Calculated properties

With HSE06, we obtain for calcium replacing lanthanum in La3ZnAlS7 (P6_3, hexagonal) (1 of 12 replaced) an energy of substitution of 3.3 eV.
With r2SCAN, we obtain for copper replacing rhodium in Sc4Rh2CoZn (R-3m, rhombohedral) (1 of 8 replaced) a unit-cell parameter a of 4.540 Å, a c-axis lattice parameter of 22.38 Å, an avg. dopant–NN distance (14 neighbors) of 2.979 Å and a relative variation of the volume per atom of 0.193 %.
Calculations on B substituting for N (site 1 of 2) in IrN2 (P21/c) (1 in 24) with PBEsol0 (remark: doubtful: the cell isn't fully relaxed) yield a theoretical widest DOS gap near the Fermi level E_F of 1.503 eV and a theoretical energy of the lowest unoccupied state relative to the highest occupied state of 1.503 eV.
Calculations on MgLa2TiO6 (P21/c) with ωB97X yield a theoretical widest DOS gap near the Fermi level E_F of 10.01 eV and a theoretical energy of the lowest unoccupied state relative to the highest occupied state of 10.01 eV.